Computed values

Within PBEsol, orthorhombic strontium calcium molybdenum nitride SrCa2MoN4 in Pmn21, no. 31 is found to have an optical transition energy (median) of 5.645 eV.